DFT results

HSE06 ΔSCF predicts that an Al atom (bonded to 4 O at 1.77 to 1.91 Å and 1 N at 1.99 Å; bonded to the added N; 5.1 Å into the amorphous Al2O3 from the interface) at an O vacancy with added N (charge -1; 5.3 Å into the amorphous Al2O3 from the interface) in a stack of bilayer of a-Al2O3 on top of a-In3GaZn2O8 (remark: atoms' shifts narrowly missed their lab check; one small model of the interface; the frozen core made Al's shifts 12% off in test molecules) has an Al 2p CLS vs. the same atom with the defect absent of -0.96 eV.
HSE06 ΔSCF gives an Al atom (bonded to 5 O at 1.80 to 1.91 Å; 3.9 Å into the amorphous Al2O3 from the interface) in a stack of orthorhombic Hf0.5Zr0.5O2(100) on amorphous Al2O3 (remark: atoms' shifts narrowly missed their lab check; one small model of the interface; the alloy is an ordered stand-in; the frozen core made Al's shifts 12% off in test molecules) a ΔBE(Al 2p) vs. the amorphous Al2O3 interior mean of -0.29 eV.
PBEsol ΔSCF on r²SCAN geometries gives Al on Ge's site next to As on Ge's site in diamond-cubic Ge (space group Fd-3m) (at the measured lattice, charge 0, atom: Al with 3 Ge at 2.44 to 2.45 Å and 1 As at 2.48 Å, part of the defect) (remark: such values missed their lab check, which had only other elements; one k-point can split like atoms by about 0.3 eV) an Al 2p binding energy minus that of aluminum substituting for germanium in charge state -1 of 0.56 eV.
r²SCAN ΔSCF predicts that an Os_Al center in alpha-Al2O3 (charge -1, atom: Al with 6 O at 1.79 to 2.01 Å, 3.3 Å from the defect) (remark: such values missed their lab check, which had only other elements) has an E_B(Al 2p) − E_B(Al 2p, perfect crystal) of -0.55 eV, an initial-state Al 2p binding-energy shift with respect to the pristine crystal of -0.51 eV and a ΔE_B(Al 2p) due to final-state effects (vs. the pristine host) of -0.04 eV.
HSE06 ΔSCF on r²SCAN geometries gives a Zn_Al center in wurtzite AlN (space group P6_3mc) (charge -1, atom: Al with 4 N at 1.84 to 1.91 Å, 3.1 Å from the defect) (remark: such values missed their lab check, which had only other elements) an E_B(Al 2p) − E_B(Al 2p, perfect crystal) of -0.64 eV.
PBEsol ΔSCF on HSE06 geometries gives an Al atom (bonded to 5 O at 1.75 to 2.15 Å and 1 Cl at 2.26 Å; bonded to the added Cl; 2.9 Å into the amorphous Al2O3 from the interface) at an O vacancy with added Cl (charge +1; 5.2 Å into the amorphous Al2O3 from the interface) in a stack of amorphous Al2O3 on amorphous InGaZnO4 (remark: atoms' shifts narrowly missed their lab check; one small model of the interface; the frozen core made Al's shifts 12% off in test molecules) an Al 2p CLS vs. the same atom with the defect absent of 0.57 eV, an initial-state part of the defect-induced Al 2p BE shift (same atom, with vs. without the defect) of 0.74 eV and a core-hole screening contribution to the Al 2p shift with respect to the same atom in the absence of the defect of -0.17 eV.
HSE06 ΔSCF gives an Al atom (bonded to 5 O at 1.81 to 1.96 Å; 6.6 Å into the amorphous Al2O3 from the interface) in a stack of Al2O3 on the Ga-terminated GaAs(001) surface (remark: atoms' shifts narrowly missed their lab check; one small model of the interface; the frozen core made Al's shifts 12% off in test molecules) a ΔBE(Al 2p) vs. the amorphous Al2O3 interior mean of 0.40 eV.
PBEsol ΔSCF on r²SCAN geometries predicts that Al_Zn–Sn_Zn in wurtzite ZnO (charge +1, atom: Al with 4 O at 1.76 to 1.80 Å, part of the defect) (remark: such values missed their lab check, which had only other elements) has an Al 2p binding energy minus that of aluminum substituting for zinc in charge state +1 of -0.17 eV.
PBEsol ΔSCF on r²SCAN geometries gives an Al atom (bonded to 3 O at 1.81 to 2.02 Å and 1 W at 2.69 Å; 2.6 Å into the amorphous Al2O3 from the electrode's outer plane) in a stack of metal-insulator-metal structure with W(110) electrodes and an amorphous Al2O3 dielectric (remark: atoms' shifts narrowly missed their lab check; one small model of the interface; the stack has a lower, rebuilt form; the shift's zero is unsure by a few tenths of an eV; the frozen core made Al's shifts 12% off in test molecules) a core-level shift (CLS) of Al 2p from its mean binding energy in amorphous Al2O3 between 3 and 5.5 Å from the metal of -1.42 eV, an Al 2p BE shift excluding final-state screening, referenced to the mean line of the amorphous Al2O3 region 3 to 5.5 Å from the metal of -0.47 eV and a final-state screening component of the Al 2p XPS shift relative to the mean line 3–5.5 Å into the amorphous Al2O3 from the metal of -0.95 eV.
r²SCAN ΔSCF on HSE06 geometries predicts that an Al atom (bonded to 4 O at 1.77 to 1.79 Å; 0.8 Å into the amorphous Al2O3 from the interface) in a stack of amorphous Al2O3 on ZnO(11-20) (remark: atoms' shifts narrowly missed their lab check; one small model of the interface; the frozen core made Al's shifts 12% off in test molecules) has a ΔBE(Al 2p) vs. the amorphous Al2O3 interior mean of -0.13 eV.
PBEsol ΔSCF on HSE06 geometries gives an Al atom (bonded to 3 O at 1.78 to 1.88 Å and 1 N at 1.89 Å; 3.5 Å from the defect's centre; 0.9 Å into the amorphous Al2O3 from the interface at the N face (000-1) of Al0.25Ga0.75N) at an O vacancy (charge +2; 2.9 Å into the amorphous Al2O3 from the interface at the N face (000-1) of Al0.25Ga0.75N) in a stack of Al0.25Ga0.75N(0001) with an overlayer of Al2O3 (remark: atoms' shifts narrowly missed their lab check; one small model of the interface; the glass has partly ordered; includes a wider rearrangement of the stack; atoms move off their sites; the frozen core made Al's shifts 12% off in test molecules) an Al 2p CLS vs. the same atom with the defect absent of 1.46 eV, an initial-state part of the defect-induced Al 2p BE shift (same atom, with vs. without the defect) of 1.50 eV and a core-hole screening contribution to the Al 2p shift with respect to the same atom in the absence of the defect of -0.04 eV.
PBEsol ΔSCF on HSE06 geometries predicts that an Al atom (bonded to 5 O at 1.82 to 1.97 Å; 2.6 Å from the defect's centre; 1.9 Å into the amorphous Al2O3 from the interface) at interstitial H (charge +1; 1.1 Å into the amorphous Al2O3 from the interface) in a stack of bilayer of a-Al2O3 on top of a-InGaZn4O7 (remark: atoms' shifts narrowly missed their lab check; one small model of the interface; the frozen core made Al's shifts 12% off in test molecules) has an Al 2p CLS vs. the same atom with the defect absent of 0.80 eV, an initial-state part of the defect-induced Al 2p BE shift (same atom, with vs. without the defect) of 0.79 eV and a core-hole screening contribution to the Al 2p shift with respect to the same atom in the absence of the defect of 0.01 eV.
HSE06 ΔSCF gives an Al atom (bonded to 5 O at 1.75 to 2.07 Å; 2.2 Å from the defect's centre; 2.9 Å into the amorphous Al2O3 from the interface) at an O vacancy (charge +2; 5.2 Å into the amorphous Al2O3 from the interface) in a stack of bilayer of a-Al2O3 on top of a-InGa3Zn2O8 (remark: atoms' shifts narrowly missed their lab check; one small model of the interface; the frozen core made Al's shifts 12% off in test molecules) an Al 2p CLS vs. the same atom with the defect absent of 0.99 eV.
HSE06 ΔSCF on r²SCAN geometries predicts that Al_Si–Bi_Si in diamond cubic Si (charge 0, atom: Al with 3 Si at 2.39 Å and 1 Bi at 2.66 Å, part of the defect) (remark: such values missed their lab check, which had only other elements; one k-point can split like atoms by about 0.3 eV) has an Al 2p binding energy minus that of aluminum substituting for silicon in charge state -1 of 0.70 eV.
PBEsol ΔSCF on r²SCAN geometries predicts that an Al atom (bonded to 3 O at 1.77 to 1.85 Å and 2 Ru at 2.52 to 2.92 Å; 2.3 Å into the amorphous Al2O3 from the electrode's outer plane) in a stack of metal-insulator-metal structure with Ru(0001) electrodes and an amorphous Al2O3 dielectric (remark: atoms' shifts narrowly missed their lab check; one small model of the interface; the stack has a lower, rebuilt form; the shift's zero is unsure by a few tenths of an eV; the frozen core made Al's shifts 12% off in test molecules) has a core-level shift (CLS) of Al 2p from its mean binding energy in amorphous Al2O3 between 3 and 5.5 Å from the metal of -0.90 eV, an Al 2p BE shift excluding final-state screening, referenced to the mean line of the amorphous Al2O3 region 3 to 5.5 Å from the metal of 0.07 eV and a final-state screening component of the Al 2p XPS shift relative to the mean line 3–5.5 Å into the amorphous Al2O3 from the metal of -0.97 eV.
r²SCAN ΔSCF predicts that Al_Ga–O_N in wurtzite GaN (charge +1, atom: Al with 3 N at 1.87 to 1.88 Å and 1 O at 1.90 Å, part of the defect) (remark: such values missed their lab check, which had only other elements) has an Al 2p binding energy minus that of aluminum substituting for gallium in charge state 0 of 0.92 eV, an initial-state term of ΔE_B(Al 2p) (reference: Al on the Ga site, defect charge 0) of 0.85 eV and an Al 2p XPS shift due to final-state effects (referenced to aluminum substituting for gallium in the 0 charge state) of 0.07 eV.
HSE06 ΔSCF on r²SCAN geometries gives Al on Zr's site next to N on O's site in monoclinic ZrO2 (space group P21/c) (charge +2, on the O site with 3 Zr at 2.05 to 2.16 Å, atom: Al with 4 O at 1.82 to 1.91 Å and 1 N at 1.90 Å, part of the defect) (remark: such values missed their lab check, which had only other elements) an Al 2p binding energy minus that of aluminum substituting for zirconium in charge state -1 of 0.00 eV.
PBEsol ΔSCF on r²SCAN geometries gives Al_Ge–H_i in tetragonal GeO2 (charge 0, atom: Al with 6 O at 1.82 to 1.99 Å, part of the defect) (remark: such values missed their lab check, which had only other elements) an Al 2p binding energy minus that of aluminum substituting for germanium in charge state -1 of 0.56 eV.
PBEsol ΔSCF on HSE06 geometries predicts that an Al atom (bonded to 4 O at 1.79 to 1.99 Å and 1 N at 1.99 Å; 1.0 Å into the amorphous Al2SiO5 from the interface at the N face (000-1) of GaN) in a stack of GaN(0001) with an overlayer of Al2SiO5 (remark: atoms' shifts narrowly missed their lab check; one small model of the interface; the frozen core made Al's shifts 12% off in test molecules) has a ΔBE(Al 2p) vs. the amorphous Al2SiO5 interior mean of -0.84 eV, an Al 2p XPS shift (initial-state part, referenced to the average peak position inside the amorphous Al2SiO5 film) of -0.54 eV and a final-state term of ΔE_B(Al 2p) relative to the mean line inside the a-Al2SiO5 of -0.30 eV.
HSE06 ΔSCF gives an Al atom (bonded to 5 O at 1.83 to 1.95 Å; 1.6 Å from the defect's centre; 0.1 Å into the amorphous ZrO2 from the interface) at an O vacancy (charge +2; 1.7 Å into the amorphous ZrO2 from the interface) in a stack of bilayer of a-ZrO2 on top of a-Al2O3 (remark: atoms' shifts narrowly missed their lab check; one small model of the interface; includes a wider rearrangement of the stack; the frozen core made Al's shifts 12% off in test molecules; includes this model's interface dipole) an Al 2p binding energy shift relative to the average inside the defect-free amorphous Al2O3 of 0.79 eV.
PBEsol ΔSCF on HSE06 geometries predicts that an Al atom (bonded to 3 O at 1.83 to 1.87 Å and 1 Hf at 3.09 Å; 1.5 Å from the defect's centre; 1.1 Å into the amorphous Al2O3 from the interface) at an O vacancy (charge -2; 0.5 Å into the amorphous Al2O3 from the interface) in a stack of bilayer of a-HfO2 on top of a-Al2O3 (remark: atoms' shifts narrowly missed their lab check; one small model of the interface; the frozen core made Al's shifts 12% off in test molecules) has an Al 2p CLS vs. the same atom with the defect absent of -1.25 eV, an initial-state part of the defect-induced Al 2p BE shift (same atom, with vs. without the defect) of -0.53 eV and a core-hole screening contribution to the Al 2p shift with respect to the same atom in the absence of the defect of -0.72 eV.
HSE06 ΔSCF gives an Al atom (bonded to 1 H at 1.68 Å and 4 O at 1.79 to 1.96 Å; bonded to the added H; 1.6 Å into the amorphous Al2O3 from the interface) at interstitial H (charge -1; 2.2 Å into the amorphous Al2O3 from the interface) in a stack of bilayer of a-Al2O3 on top of a-SiO2 (remark: atoms' shifts narrowly missed their lab check; one small model of the interface; includes a wider rearrangement of the stack; the frozen core made Al's shifts 12% off in test molecules) an Al 2p CLS vs. the same atom with the defect absent of -0.80 eV.
PBEsol ΔSCF on r²SCAN geometries gives Al on Hf's site next to Si on Hf's site in monoclinic HfO2 (space group P21/c) (charge -1, atom: Al with 6 O at 1.85 to 2.01 Å, part of the defect) (remark: such values missed their lab check, which had only other elements) an Al 2p binding energy minus that of aluminum substituting for hafnium in charge state -1 of -0.18 eV.
PBEsol ΔSCF on HSE06 geometries gives an Al atom (bonded to 1 O at 1.78 Å and 3 N at 1.84 to 1.95 Å; 0.8 Å into the amorphous Si3N4 from the interface) in a stack of bilayer of a-Al2O3 on top of a-Si3N4 (remark: atoms' shifts narrowly missed their lab check; one small model of the interface; the frozen core made Al's shifts 12% off in test molecules; the band offset between the layers probably has the wrong sign) a ΔBE(Al 2p) vs. the amorphous Al2O3 interior mean of -0.74 eV, an Al 2p XPS shift (initial-state part, referenced to the average peak position inside the amorphous Al2O3 film) of -0.31 eV and a final-state term of ΔE_B(Al 2p) relative to the mean line inside the a-Al2O3 of -0.43 eV.
PBEsol ΔSCF on r²SCAN geometries predicts that an Al atom (bonded to 4 O at 1.72 to 1.92 Å; 2.7 Å from the defect's centre; 5.3 Å into the amorphous Al2O3 from the electrode's outer plane) at an O vacancy (3.8 Å into the amorphous Al2O3 from the electrode's outer plane) in a stack of amorphous Al2O3 between TiN(001) electrodes with 5.2 more O per nm² (remark: atoms' shifts narrowly missed their lab check; one small model of the interface; the stack has a lower, rebuilt form; the shift's zero is unsure by a few tenths of an eV; the frozen core made Al's shifts 12% off in test molecules) has an Al 2p XPS peak shift toward higher binding energy relative to the mean line of defect-free a-Al2O3 at 3–5.5 Å from the metal of 0.73 eV, an Al 2p binding-energy shift excluding final-state screening, referenced to the average 3 to 5.5 Å from the metal in amorphous Al2O3 without the defect of 0.59 eV and a final-state binding-energy shift ΔE_final of Al 2p w.r.t. the site average in pristine a-Al2O3 at a distance of 3 to 5.5 Å from the metal of 0.14 eV.
r²SCAN ΔSCF on HSE06 geometries gives an Al atom (bonded to 6 O at 1.85 to 2.02 Å; at the interface) in a stack of amorphous Al2O3 on (-201) β-Ga2O3 (remark: atoms' shifts narrowly missed their lab check; one small model of the interface; the glass has partly ordered; the frozen core made Al's shifts 12% off in test molecules) a ΔBE(Al 2p) vs. the amorphous Al2O3 interior mean of 0.40 eV.
PBEsol ΔSCF on r²SCAN geometries gives an added Al atom (bonded to 4 O at 1.77 to 1.82 Å; 2.8 Å into the monoclinic HfO2(001) from the electrode's outer plane) at Al on Hf's site (2.8 Å into the monoclinic HfO2(001) from the electrode's outer plane) in a stack of monoclinic HfO2(001) between Ti3AlC(001) electrodes (remark: atoms' shifts narrowly missed their lab check; one small model of the interface; the stack's own moments are left out; the frozen core made Al's shifts 12% off in test molecules) an Al 2p core-level shift (CLS) referenced to the mean binding energy within the electrode in the absence of the defect of 2.85 eV, an initial-state component of the Al 2p binding-energy shift, referenced to the average peak position inside the electrode in the defect-free structure of 1.62 eV and a total minus initial-state Al 2p core-level shift, both measured from the mean line inside the electrode in the defect-free model of 1.23 eV.
HSE06 ΔSCF on r²SCAN geometries predicts that Al_Ga–H_i in monoclinic Ga2O3 (charge +1, on the Ga site with 6 O at 1.94 to 2.08 Å, atom: Al with 6 O at 1.87 to 1.98 Å, part of the defect) (remark: such values missed their lab check, which had only other elements) has an Al 2p binding energy minus that of aluminum substituting for gallium in charge state 0 of 0.36 eV.
HSE06 ΔSCF predicts that an Al atom (bonded to 4 N at 1.83 to 2.29 Å; 2.7 Å from the defect's centre; 1.7 Å into the Al0.25Ga0.75N from the interface at the N face (000-1) of GaN) at an N vacancy (charge +3; 0.9 Å into the GaN from the interface at the N face (000-1) of GaN) in a stack of pseudomorphic Al0.25Ga0.75N on GaN(0001) (remark: atoms' shifts narrowly missed their lab check; one small model of the interface; the alloy is an ordered stand-in; the frozen core made Al's shifts 12% off in test molecules) has an Al 2p CLS vs. the same atom with the defect absent of 1.64 eV.
PBEsol ΔSCF on r²SCAN geometries gives a Sn_Al center in rhombohedral LaAlO3 (space group R-3c) (charge +1, atom: Al with 6 O at 1.90 to 1.91 Å, 5.4 Å from the defect) (remark: such values missed their lab check, which had only other elements) an E_B(Al 2p) − E_B(Al 2p, perfect crystal) of 0.09 eV.
r²SCAN ΔSCF on HSE06+D3(BJ) geometries gives an Al atom (bonded to 5 O at 1.82 to 1.95 Å; 2.9 Å into the amorphous Al2O3 from the interface) in a stack of a-Al2O3/SnO(001) heterostructure (remark: atoms' shifts narrowly missed their lab check; one small model of the interface; the frozen core made Al's shifts 12% off in test molecules) a ΔBE(Al 2p) vs. the amorphous Al2O3 interior mean of 0.80 eV.
r²SCAN ΔSCF predicts that an Al atom (bonded to 4 O at 1.77 to 1.82 Å; 2.1 Å from the defect's centre; 2.5 Å into the amorphous Al2O3 from the electrode's outer plane) at an O vacancy (3.9 Å into the amorphous Al2O3 from the electrode's outer plane) in a stack of Mo(110)–amorphous Al2O3–Mo(110) junction with O added at an areal density of 6.2 nm⁻² (remark: atoms' shifts narrowly missed their lab check; one small model of the interface; the stack has a lower, rebuilt form; includes a wider rearrangement of the stack; the shift's zero is unsure by a few tenths of an eV; the frozen core made Al's shifts 12% off in test molecules) has an Al 2p XPS peak shift toward higher binding energy relative to the mean line of defect-free a-Al2O3 at 3–5.5 Å from the metal of -0.59 eV.